With HSE06, we obtain for In substituting for Ge in Hf2Ge (I4/mcm) (1 in 8) a ΔE_sub of 2.1 eV.
With optB88-vdW, we obtain for a silver dopant on a mercury site (AgHg) in Hg2Cd2SeTe3 (P-4m2) (1 out of 8) (remark: doubtful: it includes the strain energy of another functional's geometry) a ΔE_sub of 0.3 eV.
Calculations on a cadmium dopant on a lithium site (CdLi) in layered RhLiO2 (1 out of 13) with PBEsol yield a ΔE_sub of 4.0 eV.
Calculations on an arsenic dopant on a tellurium site (AsTe) (site 1 of 4) in Zr2HfSe2Te4 (P1) (1 out of 16) with rVV10 yield a ΔE_sub of 0.6 eV.
Calculations on a bismuth dopant on a barium site (BiBa) in Ruddlesden-Popper ZrBa2O4 (I4/mmm) (1 out of 10) with SevenNet-l3i5 (machine-learned potential) yield a ΔE_sub of 4.5 eV.
With PBEsol, we obtain for Ge substituting for Al in TaW6Al (P4/mmm) (1 in 4) a ΔE_sub of 0.5 eV.
With PBEsol, we obtain for a selenium dopant on a phosphorus site (SeP) in GaIn3PSb3 (R3m) (1 out of 4) a ΔE_sub of -0.3 eV.
Calculations on a cadmium dopant on a molybdenum site (CdMo) in MoP2 (Cmc2_1) (1 out of 12) with rev-vdW-DF2 (remark: doubtful: it includes the strain energy of another functional's geometry) yield a ΔE_sub of 4.3 eV.